formula; case; method; remark; result
amorphous In-Zn mixed oxide with a molar In-to-Zn ratio of 2:1; "O atom (bonded to 3 In and 1 Zn; 3.13 Å from the defect) at an O vacancy with one H 3.3 Å away (charge -1; as H on metal; the missing O was bonded to 3 In and 1 Zn; the metals nearest to the vacant site are In at 1.8 Å, In at 1.9 Å, In at 2.0 Å, In at 3.4 Å and In at 3.5 Å)"; LAK on r2SCAN geometries; "such values missed their lab check; a learned potential made the glass; metals trap two of the electrons, and in HSE06 such forms are almost never as stable as charge +1; the sign means little, as η is near 1"; NQCC C_Q for ¹⁷O 2.64 MHz
amorphous In-Ga mixed oxide with a molar In-to-Ga ratio of 1:5; "O atom (bonded to 1 In and 2 Ga; 3.75 Å from the defect) at an O vacancy (charge +2; the missing O was bonded to 3 Ga; nearest metals Ga at 2.2 Å, Ga at 2.3 Å, Ga at 2.3 Å, Ga at 3.4 Å and In at 3.4 Å)"; HSE06 on r2SCAN geometries; "such values missed their lab check; a learned potential made the glass"; NQCC C_Q for ¹⁷O 6.08 MHz
amorphous In-Ga oxide (In:Ga = 2:1); "O atom (neighbours Ga at 1.88 Å (which has 4 O), In at 2.18 Å (5 O), In at 2.19 Å (6 O), In at 2.22 Å (5 O); 3.11 Å from the defect) at interstitial H (charge -1; as H on metal; nearest metals In at 1.9 Å, In at 2.3 Å, Ga at 3.0 Å, Ga at 3.1 Å and In at 3.2 Å)"; DFT-r2SCAN; "such values missed their lab check; a learned potential made the glass; usually not the lowest form at this charge"; "NQCC C_Q for ¹⁷O -2.35 MHz; η (EFG) 0.73"
amorphous In-Ga-Zn oxide (In:Ga:Zn = 1:3:6); O atom (bonded to 3 Zn at 1.86 to 1.93 Å), defect-free, quenched sample 8; LAK on r2SCAN geometries; "such values missed their lab check; a learned potential made the glass"; NQCC C_Q for ¹⁷O 4.10 MHz
amorphous Ga-Zn mixed oxide with a molar Ga-to-Zn ratio of 5:1; "O atom (neighbours Ga at 1.89 Å (which has 4 O), Ga at 1.93 Å (4 O), Ga at 1.94 Å (4 O); 2.22 Å from the defect) at an O vacancy (charge +2; the missing O was bonded to 3 Ga; nearest metals Ga at 2.2 Å, Ga at 2.3 Å, Ga at 2.4 Å, Ga at 2.9 Å and Ga at 3.3 Å)"; LAK on r2SCAN geometries; "such values missed their lab check; a learned potential made the glass"; "NQCC C_Q for ¹⁷O 6.81 MHz; η (EFG) 0.20"
amorphous In-Zn mixed oxide with a molar In-to-Zn ratio of 5:1; "O atom (bonded to 4 In; 3.60 Å from the defect) at an O vacancy (charge 0; the missing O was bonded to 3 In and 1 Zn; nearest metals In at 2.0 Å, In at 2.2 Å, In at 2.5 Å, Zn at 3.3 Å and In at 3.5 Å)"; LAK on r2SCAN geometries; "such values missed their lab check; a learned potential made the glass; it may ionize in a larger cell"; NQCC C_Q for ¹⁷O 1.85 MHz
a-In–Ga–Zn–O with cation ratio In:Ga:Zn = 3:2:1; "O atom (bonded to 2 Ga and 1 Zn; to 1 In, 2 Ga and 1 Zn without the defect; 2.57 Å from the defect) at interstitial H (charge -1; as a hydroxyl; nearest metals Zn at 2.4 Å, Ga at 2.4 Å, Ga at 2.5 Å, Ga at 2.7 Å and In at 2.9 Å)"; DFT-r2SCAN; "such values missed their lab check; a learned potential made the glass; metals trap two of the electrons, and in HSE06 such forms are almost never as stable as charge +1; includes a lasting rearrangement of the glass"; "NQCC C_Q for ¹⁷O 4.18 MHz; η (EFG) 0.41"
amorphous Ga-Zn mixed oxide with a molar Ga-to-Zn ratio of 1:5; "O atom (neighbours Zn at 1.94 Å (which has 4 O), Zn at 2.02 Å (4 O), Zn at 2.07 Å (4 O), Zn at 2.10 Å (4 O), Zn at 2.28 Å (5 O); 2.67 Å from the defect) at interstitial H (charge -1; as H on metal; nearest metals Zn at 1.7 Å, Zn at 1.8 Å, Zn at 2.8 Å, Zn at 3.3 Å and Zn at 3.4 Å)"; DFT-r2SCAN; "such values missed their lab check; a learned potential made the glass; usually not the lowest form at this charge"; "NQCC C_Q for ¹⁷O 1.41 MHz; η (EFG) 0.55"
amorphous Ga-Zn mixed oxide with a molar Ga-to-Zn ratio of 1:2; O atom (bonded to 1 Ga and 2 Zn at 1.85 to 1.94 Å), quenched structure 7, no defects; LAK on r2SCAN geometries; "such values missed their lab check; a learned potential made the glass"; NQCC C_Q for ¹⁷O 4.82 MHz
a-In–Ga–Zn–O with cation ratio In:Ga:Zn = 1:4:1; "O atom (bonded to 1 In and 2 Ga; 3.43 Å from the defect) at an O vacancy holding one H (charge +1; as H on metal; the missing O was bonded to 3 Ga; nearest metals Ga at 1.8 Å, Ga at 2.0 Å, Ga at 2.5 Å, Ga at 3.4 Å and In at 3.6 Å)"; DFT-r2SCAN; "such values missed their lab check; a learned potential made the glass"; "NQCC C_Q for ¹⁷O 3.83 MHz; η (EFG) 0.75"
amorphous Ga-Zn mixed oxide with a molar Ga-to-Zn ratio of 1:1; "O atom (neighbours Zn at 1.89 Å (which has 3 O), Zn at 1.91 Å (3 O), Zn at 1.95 Å (4 O), Zn at 2.13 Å (4 O); 2.73 Å from the defect) at an O vacancy (charge +2; the missing O was bonded to 1 Ga and 2 Zn; nearest metals Ga at 2.3 Å, Zn at 2.4 Å, Zn at 2.9 Å, Ga at 2.9 Å and Ga at 3.1 Å)"; DFT-r2SCAN; "such values missed their lab check; a learned potential made the glass; the sign means little, as η is near 1"; "NQCC C_Q for ¹⁷O 2.39 MHz; η (EFG) 0.94"
a-In–Ga–Zn–O with cation ratio In:Ga:Zn = 2:3:1; "O atom (bonded to 2 In and 2 Ga; 2.85 Å from the defect) at an O vacancy (charge 0; the missing O was bonded to 1 In and 2 Ga; nearest metals Ga at 1.6 Å, Ga at 1.6 Å, In at 2.3 Å, Ga at 3.5 Å and Ga at 3.8 Å)"; HSE06 on r2SCAN geometries; "such values missed their lab check; a learned potential made the glass"; NQCC C_Q for ¹⁷O -3.89 MHz